At the PBEsol level, CdInAsS (R3m) shows a bulk modulus K of 57 GPa.